Computed values

Within r²SCAN+rVV10, Zn at an interstitial site in orthorhombic germanium selenide is found to have a shortest Zn–Ge bond length, q = +2 of 2.41 Å and a shortest Zn–Ge bond length, q = 0 of 2.41 Å.